Sc4ZrTi3In4 (C2/m) | r²SCAN (remark: doubtful: the reference from which the result counts may be unsound) | ΔE_mix vs. P63/mmc ScZrIn and P63/mmc ScTiIn -3.755 meV/atom